Calculated properties

Formula  Case  Theory  CN_eff(Ca)  Mean bond distance of Ca to its bonded neighbours [Å]  CN_eff(Hf)  Mean bond distance of Hf to its bonded neighbours [Å]  CN_eff(Zr)  Mean bond distance of Zr to its bonded neighbours [Å]
tetragonal P42/nmc Hf0.75Zr0.25O2 with Ca substituting 3.12% of the cation sites and charge-compensating vacancies on 1.56% of the O sites  fully relaxed, single Hf23Zr8CaO63 SQS  r²SCAN+rVV10  6.7  2.318  6.6  2.137  6.6  2.152